When the reaction Rh(CH3)(PF3)2* + H* → Rh(PF3)2* + CH4* on Al/Rh-terminated RhAl(110) is calculated with optB88-vdW//rev-vdW-DF2 (remark: this method puts whole depositions too far uphill), the surface reaction energy ΔE, each adsorbate in its own cell is -0.84 eV.

When the dissociation of adsorbed SiH2Cl2 into adsorbed SiH2Cl and Cl on Co/Si-terminated CoSi(100) with 20.5 preadsorbed Co atoms per nm² (1.17 nm² surface supercell) is calculated with optB88-vdW//rev-vdW-DF2 (remark: not checked against measurements; it may split as it lands; an adsorbed state may be short-lived), the surface reaction energy ΔE, each adsorbate in its own cell is -2.16 eV.

When the reaction O-Hf(NEtMe)3* → O-HfH(NEtMe)2* + MeN=CHMe (β-hydride elimination; following O-H* + Hf(NEtMe)4 → O-Hf(NEtMe)3* + HNEtMe; the grafted Hf is bonded to two O of the surface) on hydroxylated monoclinic HfO2(-111) with 2.3×10¹⁴ cm⁻² terminal and 2.3×10¹⁴ cm⁻² bridging OH groups (surface cell area 1.31 nm²) is calculated with rev-vdW-DF2//r2SCAN+rVV10 (remark: not checked against measurements), the ΔE_rxn (separated products) is 2.08 eV, the ΔEr at the best site identified, products at infinite separation is 1.72 eV, the reaction energy to the adsorbed products, before desorption is 1.62 eV and the desorption energy of the gaseous product is 0.46 eV.

When the reaction Cu(hfac)2* → Cu(hfac)* + hfac* on Cu(111) (hfac: hexafluoroacetylacetonate) is calculated with optB88-vdW//rev-vdW-DF2 (remark: this method puts whole depositions too far uphill), the surface reaction energy ΔE, each adsorbate in its own cell is 0.16 eV.

We ran optB88-vdW//r2SCAN+rVV10 on the reaction O-H* + Ru(EtCp)2 → O-Ru(EtCp)* + EtCpH (Ru(EtCp)2 = bis(ethylcyclopentadienyl)ruthenium) at a full inhibitor layer of 3-hexyne (bound by hexyne + H* → C6H11*; 2.7 per nm²), less one molecule per cell, on amorphous TiO2 with 4.1 OH per nm² (1.46 nm² cell) (remark: not checked against measurements; one patch of a glass that a learned potential made; the separated products may be too high) and found that its overall reaction energy, separated reactants to separated products is 1.14 eV.

We ran optB88-vdW//rev-vdW-DF2 on the elementary step CH3NC(CH3)NCH2* + O* → CH3NC(CH3)NCH* + OH* on Ru(10-11) (remark: not checked against measurements) and found that its surface reaction energy ΔE, each adsorbate in its own cell is 0.03 eV.

When the reaction Si-O + H2O → Si-OH + H-O of one molecule with one Si-O bond in SiO2 (amorphous, ordinary density, from bond switching) (scission of a representative 1.62 Å bond, with 4 O around the attacked silicon and 2 Si subtending 157° at the leaving oxygen) is calculated with PBE0-D3(BJ) on r2SCAN+rVV10 geometries (remark: the same calculation in r2SCAN+rVV10 missed its lab check on reaction energies; the glass is a bond-switching model), the energy change on reaction, starting from the free gas and the gas-free glass (negative when favoured) is 0.63 eV.

When the reaction of adsorbed Ta(CH3O)2 with adsorbed H to form adsorbed Ta(CH3O) and adsorbed CH3OH on the Si-terminated (10-12) facet of TaSi2 is calculated with r2SCAN+rVV10//rev-vdW-DF2 (remark: this method puts whole depositions too far uphill), the surface reaction energy ΔE, each adsorbate in its own cell is 1.07 eV.

When *CH3NH2 → *CH3NH + *H on the Hf/N-terminated HfN(100) facet is calculated with RPBE//rev-vdW-DF2 (remark: not checked against measurements; the program warned about an electronic state), the surface reaction energy ΔE, each adsorbate in its own cell is -0.39 eV.

When the reaction cyclo[CH2CHCHCHCHCH]* → C6H6* + H* on Rh(111) precovered with 7.9 CO per nm² (1.01 nm² cell) is calculated with r2SCAN+rVV10//rev-vdW-DF2 (remark: not checked against measurements; the slab's lower magnetic state isn't used), the surface reaction energy ΔE, each adsorbate in its own cell is -0.73 eV.

When the reaction MoOCl4 → MoOCl3* + Cl* at a full inhibitor layer of acetic acid (bound by AcOH → C2H3O* + O* + ½ H2; 3.9 per nm²) on pristine Mo(110) (1.54 nm² surface unit cell) is calculated with r2SCAN+rVV10 (remark: not checked against measurements; other bonds change too), the reaction energy from the separated reactants to the adsorbed products is -3.49 eV.

When the ligand transfer F* + Al(CH3)3 → CH3* + AlF(CH3)2, which hands CH3 to a top Ga atom (originally bonded to 3 F and 2 O) on F-terminated β-Ga2O3(010) (11.6 F/nm²) (surface unit cell of 1.37 nm²) is calculated with r2SCAN+rVV10 (remark: not checked against measurements; the surface is metastable, as it has a lower form), the overall reaction energy, separated reactants to separated products is -1.12 eV, the energy change from the separated reactants to the products as adsorbed, desorption not included is -2.93 eV and the product desorption energy is 1.81 eV.

We ran RPBE//r2SCAN+rVV10 on the etch step *OH + *OH → *O + H2O(g) (H2O forming from OH and a neighbouring OH; once the site has reacted with 2 HBr) on bare α-Al2O3(0001) slab (1.37 nm² supercell) (remark: not checked against measurements; the initial surface may have a lower form; the product is barely a minimum) and found that its reaction energy (to the adsorbed products, before desorption) is 1.09 eV.

When the elementary step CH2CH(O)CHC* + O* → CHCH(O)CHC* + OH* on Ir(111) is calculated with optB88-vdW//rev-vdW-DF2 (remark: not checked against measurements), the surface reaction energy ΔE, each adsorbate in its own cell is 0.70 eV.

When the reaction Hf-O + H2O → Hf-OH + H-O of one molecule with one Hf-O bond in a-Hf2Si2O5N2 (one 2.02 Å bond picked for low TS energy and forming Hf–O–Hf angles of 122° and 133°, with 3 O and 2 N on the attacked Hf and 3 Hf on the leaving O) is calculated with r2SCAN+rVV10 (remark: this method missed its lab check on reaction energies; a learned potential made the glass; other bonds change too; the search is unsure in glasses with a metal; the attacked bond doesn't fully break), the energy change on reaction, starting from the free gas and the gas-free glass (negative when favoured) is -2.06 eV.

When the reaction Ni(CH2CHCH)* → Ni* + CH2CHCH* on Si-terminated NiSi2(111) is calculated with r2SCAN+rVV10//rev-vdW-DF2 (remark: this method puts whole depositions too far uphill), the surface reaction energy ΔE, each adsorbate in its own cell is -0.44 eV.

We ran RPBE//rev-vdW-DF2 on the elementary step CHCHCHC* → CHCHC* + CH* on the Ru/Si-terminated (110) surface of RuSi in the CsCl structure type (remark: not checked against measurements) and found that its surface reaction energy ΔE, each adsorbate in its own cell is 0.34 eV.

We ran rev-vdW-DF2 on the reaction CHNH* → CH* + NH* on Si-terminated CoSi2(111) (remark: not checked against measurements) and found that its surface reaction energy ΔE, each adsorbate in its own cell is 0.95 eV.

We ran rev-vdW-DF2 on the reaction Ti(N(CH3)2)* → Ti(CH3NCH2)* + H* on Si/Ti-terminated C54-TiSi2(131) (axes a < b < c) (remark: this method puts whole depositions too far uphill) and found that its surface reaction energy ΔE, each adsorbate in its own cell is 0.27 eV.

When the etch step (*Si)2(*SiF)GeF + F2(g) → (*Si)2GeF2 + *SiF2 (F2 breaking the Ge-Si dimer bond) on Si0.5Ge0.5(100)-(2×1), with one F on each dimer atom (at a site where one Ge atom starts bonded to F at 1.74, Si at 2.40, Si at 2.41, Si at 2.46 Å, 1.22 nm² cell) is calculated with r2SCAN+rVV10 (remark: not checked against measurements; one random arrangement of the alloy), the energy of reaction, separated reactants to product is -7.71 eV.

When the reaction 2 NH2* → NH3* + NH* on Mo/N-terminated β-Mo2N(001) is calculated with r2SCAN+rVV10//rev-vdW-DF2 (remark: not checked against measurements; the program warned about an electronic state), the surface reaction energy ΔE, each adsorbate in its own cell is 0.11 eV.

We ran r2SCAN+rVV10 on the reaction [C5H4N]* + MoO2Cl2 → Cl* + [C5H4N]MoO2Cl* at a full inhibitor layer of pyridine (bound by pyridine → C5H4N* + ½ H2; 4.7 per nm²), less one molecule per cell, on bare W(110) (1.48 nm² cell) (remark: not checked against measurements) and found that its reaction energy from the separated reactants to the adsorbed products is -2.78 eV.

When the surface reaction SiH2Cl2(a) → SiH2Cl(a) + Cl(a) on the Si termination of HfSi(210) (unit cell axes b < c < a) is calculated with RPBE//rev-vdW-DF2 (remark: not checked against measurements), the surface reaction energy ΔE, each adsorbate in its own cell is -0.63 eV.

When the surface reaction Al(Me-amd)(C2H5)(ads) → Al(Me-amd)(ads) + C2H5(ads) on IrAl(110) (Al/Ir termination) (Me-amd: N,N'-dimethylacetamidinate) is calculated with optB88-vdW//rev-vdW-DF2 (remark: this method puts whole depositions too far uphill), the surface reaction energy ΔE, each adsorbate in its own cell is -0.20 eV.

We ran rev-vdW-DF2 on the reaction Ir(C2H4)2(Cp)* + H* → Ir(C2H4)2* + CpH* on Si-terminated IrSi(011) (axes b < a < c) (remark: this method puts whole depositions too far uphill; an adsorbed state has a lower form, perhaps behind a barrier) and found that its surface reaction energy ΔE, each adsorbate in its own cell is -2.32 eV.

When the reaction Hf(NMe2)4 → Hf(NMe2)3* + NMe2* (Hf(NMe2)4 = tetrakis(dimethylamido)hafnium) at a full inhibitor layer of bis(dimethylamino)dimethylsilane (bound by SiMe2(NMe2)2 + H* → SiC4H12N* + C2H7N; 1.4 per nm²) on Cu native-oxide surrogate, Cu2O(100) with 5.6 bridging OH per square nanometer (1.43 nm² surface unit cell) is calculated with optB88-vdW//r2SCAN+rVV10 (remark: not checked against measurements; in the adsorbed product the ligand only bridges to the surface), the reaction energy from the separated reactants to the adsorbed products is 0.66 eV.

We ran HSE06-D3(BJ)//r2SCAN+rVV10 on the reaction OH* + aniline → NHPh* + H2O on amorphous Ta2O5 surface with an OH density of 4.7 nm⁻² (1.27 nm² surface unit cell) (remark: not checked against measurements; one patch of a glass that a learned potential made; the slab has a lower form) and found that its reaction energy from the separated reactants to the adsorbed products is -0.49 eV, its overall reaction energy, separated reactants to separated products is 0.03 eV and its desorption energy of the gaseous by-product is 0.52 eV.

We ran r2SCAN on r2SCAN+rVV10 geometries on the reaction Si-O + NH3 → Si-NH2 + H-O of one molecule with one Si-O bond in OSG network (SiCOH) of composition Si32C16O48H32 whose bridging units are 25% CH2 (scission of a representative 1.62 Å bond, with 4 O around the attacked silicon and 2 Si subtending 136° at the leaving oxygen) (remark: the same calculation in r2SCAN+rVV10 missed its lab check on reaction energies; the glass is a bond-switching model) and found that its energy change on reaction, starting from the free gas and the gas-free glass (negative when favoured) is 1.43 eV.

When the reaction COH* → OH* + C* on Ni(111) is calculated with r2SCAN+rVV10//rev-vdW-DF2 (remark: not checked against measurements), the surface reaction energy ΔE, each adsorbate in its own cell is 0.00 eV.

When SiI3CH3(ads) → SiI2CH3(ads) + I(ads) on hexagonal MoSi2(10-11) (Si termination) is calculated with r2SCAN+rVV10//rev-vdW-DF2 (remark: not checked against measurements; the surface itself rearranges), the surface reaction energy ΔE, each adsorbate in its own cell is -1.50 eV.

When the reaction CoH(PF3)2* → CoH(PF3)* + PF3* on Co(0001) is calculated with rev-vdW-DF2 (remark: this method puts whole depositions too far uphill; a ligand is bound by another atom than usual), the surface reaction energy ΔE, each adsorbate in its own cell is -0.33 eV.

When the reaction CH2CCHC* → CHCCHC* + H* on Al-terminated θ-CuAl2(001) is calculated with optB88-vdW//rev-vdW-DF2 (remark: not checked against measurements; the surface itself rearranges), the surface reaction energy ΔE, each adsorbate in its own cell is 0.76 eV.